Calculated properties

Compound	Space group	Case	Method	Remark	Result
amorphous oxide with a metal composition of In:Ga:Zn = 2:1:2	-	O atom (neighbours Zn at 2.00 Å (which has 4 O), Zn at 2.08 Å (6 O), In at 2.11 Å (5 O), In at 2.16 Å (5 O); 2.46 Å from the defect) at an O vacancy (charge +2; the missing O was bonded to 2 In and 1 Zn; nearest metals In at 2.3 Å, Zn at 2.6 Å, Zn at 2.8 Å, In at 2.9 Å and Zn at 3.2 Å), broadened by 1 eV, energy scale aligned to the experimental peak of ZnO	r2SCAN with a full core hole	such values missed their lab check; a learned potential made the glass	oxygen K-edge photoabsorption onset (defined by σ reaching 0.25 Mb) 531.50 eV; O K-edge absorption centroid position in the 528–548 eV window 538.39 eV; energy position of peak 1 of 2 in the O K-edge X-ray absorption near-edge structure 535.9 eV; O K-edge photoabsorption peak location (no. 2 of 2) 539.7 eV
NaCl-type Al₀.₇₅Sc₀.₂₅N with 2.08% Mg and 2.08% Si substitution on the cation sublattice	-	fully relaxed, single Al₃₄Sc₁₂SiMgN₄₈ SQS	PBEsol	not checked against measurements	lattice parameter a 4.173 Å
Hf₀.₂₅Zr₀.₇₅O₂:Si (Pca2₁, Si on 3.12% of cation sites)	-	no applied stress, one quasirandom Zr₂₄Hf₇SiO₆₄ supercell, single-domain homogeneous reversal, Pbcm-mediated, O crossing from one side of the cation planes to the other	HSE06 on r2SCAN+rVV10 geometries	-	calculated band-gap energy (at the transition state) 5.38 eV
thermal ALD of Cu on Cu(111) from [CuI]3, then B2H6	-	doses: 10 Pa for 2 s then 100 Pa for 10 s, with 5 s purges	a mean-field microkinetic model on optB88-vdW//rev-vdW-DF2 (worse than guessing on published processes)	this model missed its lab check; growth may be false or begin too cold, as the functionals may put it too far downhill	onset temperature of the ALD window in a scan from 50 to 400 °C 75 °C; top of the ALD temperature window over a 50 to 400 °C sweep 100 °C
AlH(CH₃)Cl* → Al(CH₃)Cl* + H* step on a η2-CuAl(001) slab with Al/Cu termination, Miller indices referred to axes b < c < a	-	-	rev-vdW-DF2	this method puts whole depositions too far uphill	reaction energy E_rxn, non-interacting separate adsorbates 0.29 eV
amorphous In-Ga-Zn oxide (In:Ga:Zn = 2:1:1)	-	In atom (neighbours O at 2.12, 2.14, 2.15, 2.26 and 2.29 Å; H at 1.87 Å; nearest metal Zn at 2.86 Å; 1.87 Å from the defect) at an O vacancy holding one H (charge -1; as H on metal; the missing O was bonded to 3 In and 1 Zn; nearest metals In at 1.8 Å, In at 2.1 Å, Zn at 2.2 Å, In at 2.3 Å and Ga at 3.2 Å)	r²SCAN	not checked against measurements; a learned potential made the glass; it may ionize in a larger cell; metals trap two of the electrons, and in HSE06 such forms are almost never as stable as charge +1; without the cell's charged background, about 0.2 eV higher per unit of positive charge; with the core hole its sign may differ	initial-state In 1s core-level binding energy shift relative to the In average in the defect-free film -0.40 eV; defect-induced initial-state shift in the In 1s binding energy of the same atom -0.03 eV
the second transition state in the aqueous cleavage of the Si-H bond of Si(OSiH3)(SiH3)2-H (a cluster model of silicon's native oxide) by water (helped by H3PO4)	-	3 further explicit waters, etchant at 1 mol/L, associative path; at this point: 2 H transfers	ωB97M-V/SMD//B3LYP-D4	-	Wiberg bond order between the central Si and the leaving H 0.75; IAO charge on the central Si atom 0.75 e; intrinsic atomic orbital (IAO) charge of the departing hydrogen -0.28 e
bare Si0.5Ge0.5(100), with buckled dimers (p(2×2))	-	one impact of a neutral 50 eV Ar atom, incident along the normal, aimed at a point 0.1 Å from the highest Si atom, on a line that passes 0.10 Å from Si 0.9 Å below the top and 1.97 Å from Ge 3.1 Å below the top, slab at 0 K, depths below the host's highest atom, negative above it	r2SCAN molecular dynamics	one trajectory, not a mean	total kinetic energy of the slab atoms after 31.1 fs 39.46 eV; total kinetic energy of the slab atoms after 55.5 fs 31.17 eV; total kinetic energy of the slab atoms after 109.6 fs 19.36 eV; total kinetic energy of the slab atoms after 160.9 fs 14.93 eV; total kinetic energy of the slab atoms after 228.9 fs 10.30 eV; total kinetic energy of the slab atoms after 288.9 fs 11.21 eV
Ir	Fm3̄m, #225	decohesion at a (111) layer of zinc atoms substituting for iridium, Zn areal density 3.91 nm⁻², i.e. 1 per 4 in-plane primitive cells, uncharged cell, interlayer spacing 2.22 Å at the cut	r²SCAN	-	energy per unit area to pull the two halves far apart without relaxation 5.009 J m⁻²
SiC	F4̄3m, #216	Si-site Nb at the 90° C-core Shockley partial, Burgers vector 1/6⟨112⟩, line along ⟨110⟩, glide plane (111), core structure: glide set, with the double-period reconstruction, one defect per 12.3 Å of line	r²SCAN	this method missed its lab check in Si	binding energy to the dislocation in charge state +1 (positive = attractive) 0.98 eV
bixbyite In2O3	Ia-3	Mg on In's site next to Zn on In's site, in its lowest form at each charge	DD-r2SCAN	the pair may not be bound; not checked against measurements	lowest principal value of the force dipole tensor at defect charge q = -2, Fermi level at the top of the valence band (positive when it dilates the crystal) -7.5 eV; middle eigenvalue of the elastic dipole tensor, charge state -2, EF at the valence band maximum (positive for lattice expansion) -6.8 eV; maximum eigenvalue of the elastic dipole tensor Pij for q = -2 and EF = E_VBM (positive = expansive) -6.3 eV
reaction MoCl₅* → MoCl₄* + Cl* on Si-terminated Mo₃Si(110) precovered with 7.4 Cl per nm²	-	cell cross-section 1.35 nm^2	rev-vdW-DF2	the layer rearranges into a higher form than its reference, and a lower one may exist	TS Mo···Cl distance (bond cleavage) 3.28 Å; magnitude of the imaginary frequency at the transition state in the rigid-slab approximation 33 cm-1; q_Bader(ads) at the TS -1.49 e; ZPE(TS) − ZPE(reactant state) 0.03 eV
GeO₂/Ge(001) stack (structure 2)	-	O atom (bonded to 2 Ge at 1.72 to 1.81 Å with an angle of 117°; 2.5 Å from the defect's centre; 3.2 Å into the amorphous GeO2 from the interface) at an O dangling bond (backed by one Ge) (charge -1; 4.4 Å into the amorphous GeO2 from the interface) in a stack	HSE06 ΔSCF	atoms' shifts narrowly missed their lab check; one small model of the interface	O 1s BE shift vs. the same atom without the defect -1.72 eV
gas-phase formation of ReClF₅ and SiH₂ClF from ReF₆ and SiH₂Cl₂ via ligand exchange	-	-	transition-state theory with Eckart tunneling on PW6B95-D3(BJ)//ωB97X-D3(BJ)	not checked against measurements; strong spin-orbit coupling is left out	common logarithm of the high-pressure limiting rate coefficient in cm³ molecule⁻¹ s⁻¹ at 100 °C -29.0; common logarithm of the high-pressure limiting rate coefficient in cm³ molecule⁻¹ s⁻¹ at 200 °C -26.0; common logarithm of the high-pressure limiting rate coefficient in cm³ molecule⁻¹ s⁻¹ at 300 °C -24.1; common logarithm of the high-pressure limiting rate coefficient in cm³ molecule⁻¹ s⁻¹ at 400 °C -22.7
H-terminated Ge(111) (one H per top Ge) with 21.7 O per nm² adsorbed	-	reaction 1/2 O2(g) → O(surface), 1.25 nm^2 surface supercell	r2SCAN+rVV10	this method missed its lab check on metals; a rebuilt layer, which a real surface needn't reach	average ΔE of reaction over the coverage range from zero to the present coverage -2.64 eV; average ΔE of reaction over the coverage range from 14.4 per nm² to the present coverage -2.80 eV
RhCl(PF₃)₂* → Rh(PF₃)₂* + Cl* on Rh(211) with 5.6 × 10¹⁴ Cl atoms/cm² present beforehand	-	cell cross-section 1.78 nm^2	harmonic transition-state theory on rev-vdW-DF2	this method missed its lab check on clean surfaces' barriers; a bond is so stretched that an adsorbate may be little more than its pieces; an adsorbed state may be short-lived; it may split as it lands; the saddle has no imaginary mode on a rigid slab; may be too fast, as any rise to the separated fragments isn't counted	log10 of the forward rate coefficient in s⁻¹ at 200 °C 9.3; log10 of the forward rate coefficient in s⁻¹ at 300 °C 9.8; log10 of the forward rate coefficient in s⁻¹ at 400 °C 10.2